a shorted capacitor of polar (Pca21) Hf0.5Zr0.5O2 (001) between Mo(110) electrodes, 8 cation planes thick, ordered alloy, bcc Mo strained to fit the film, abrupt single-domain model, polarization counted from cubic fluorite, polarized from bottom to top, with one added O atom between cation planes 6 and 7 from the bottom, one per 79 Å², neutral cell, planes counted from the interface that the polarization points away from by r2SCAN+rVV10 (remark: not checked against measurements) -> out-of-plane polar off-centering of cations relative to anions in cation plane 2 0.29 angstrom, out-of-plane polar off-centering of cations relative to anions in cation plane 3 0.30 angstrom, out-of-plane polar off-centering of cations relative to anions in cation plane 4 0.31 angstrom, out-of-plane polar off-centering of cations relative to anions in cation plane 5 0.31 angstrom, out-of-plane polar off-centering of cations relative to anions in cation plane 6 0.31 angstrom, out-of-plane polar off-centering of cations relative to anions in cation plane 7 0.21 angstrom